Simulation summary

compound & space group & functional & density of states within about 0.2 eV of the Fermi energy [states/eV per atom] & spin polarisation of the electronic states near the Fermi level [%] & maximum site-projected spin moment [Bohr magnetons] \\
\hline
Co3 Fe3 Pt2 & Pmmm, #47 & GGA-PBEsol & 0.982 & -56.04 & 2.789 \\